reaction Rh(CH2CHCHCH2)Cp(g) + 5/11 (CH3)3CNH2(g) → Rh(s) + 57/22 CH2CHCHCH2(g) + 5/11 HCN(g) by ωB97M(2) with measured sublimation enthalpies (remark: the same calculation in ωB97M-V missed its lab check) → ΔH(298 K) of reaction 2.00 eV
reaction Ru(C2H5)Cp(CO)2(g) + 2/5 chd(g) → Ru(s) + 14/15 C6H6(g) + 19/10 C2H4(g) + 2 CO(g), chd: 1,3-cyclohexadiene by CCSD(T) with measured sublimation enthalpies → ΔH(298 K) of reaction 1.38 eV
the reaction Mo((CH3)3CN)2Cl2(g) + 2/3 NH3(g) → Mo(s) + 2 CH3C(CH2)CH3(g) + H2(g) + 4/3 N2(g) + 2 HCl(g) by ωB97M(2) with measured sublimation enthalpies (remark: the same calculation in ωB97M-V missed its lab check) → ΔH(298 K) of reaction 2.12 eV
the reaction Ir(MeCp)(chd)(g) + 63/4 O2(g) → Ir(s) + 12 CO2(g) + 15/2 H2O(g), chd: 1,3-cyclohexadiene by ωB97M-V with measured sublimation enthalpies (remark: this method missed its lab check) → ΔH(298 K) of reaction -68.44 eV